1. tetragonal Ca2LaPt2 in I4/mmm: SCAN+rVV10 D(E) averaged from about 0.4 eV below to about 0.4 eV above EF 0.575 states/eV per atom
2. orthorhombic Rh6Zn5B in Immm, (001)-oriented surface, 6.1 Å thick film: AM05 D(E) averaged from about 0.2 eV below to about 0.2 eV above EF 0.951 states/eV per atom